RPBE ΔSCF on r²SCAN+rVV10 geometries predicts that a C atom (in C2H6N; bonded to 3 H and N; C-N 1.44 Å) of the adsorbed product of the step Ta(NMe2)5 → Ta(NMe2)4* + NMe2* on Ru(0001) (clean surface) (coverage 0.99 per nm²) (remark: not checked against measurements; the product may have lower forms) has a core-level C 1s binding-energy shift (relative to C bonded to 3 H and N in gaseous Ta(NMe2)5, after adding the adsorbate-free surface's work function) of -0.24 eV.